Computed values

| compound | symmetry | functional | volume [Å³/atom] |
|---|---|---|---|
| WTiO4 | P21212, #18 | SevenNet-l3i5 (machine-learned potential) | 11.4 |
| CaAg4ZnGa2 | R-3m, #166 | PET-OMAD-S (machine-learned potential) | 18.3 |